{"compound": "SiH2Cl/Rh(111)", "method": "rev-vdW-DF2", "remark": "some starts fell apart, so it may be short-lived", "d_min(Si–Rh), adsorbate Si to surface Rh [Å]": 2.28, "d_min(Cl–Rh), adsorbate Cl to surface Rh [Å]": 2.44, "intra-adsorbate Si–H bond length [Å]": 1.50, "intra-adsorbate Si–Cl bond length [Å]": 2.21}